DFT results

Cd2SnSiO6 in No. 146, -2.4% (10-10) biaxial strain by HSE06@PBE -> calculated electronic band gap 3.36 eV
Si2GeSn in Pmm2 by PBEsol (remark: without LO-TO splitting) -> maximum zone-center phonon frequency (no LO-TO splitting) 446 cm^-1
GeSi2 in No. 12, [100] axis strained uniaxially by -3% by PBEsol (remark: doubtful: the gap is so narrow that the bands may be crossed or inverted) -> calculated electronic band gap 0.09 eV
InScN2 in No. 156 by HSE06+D3(BJ) -> calculated electronic band gap 2.20 eV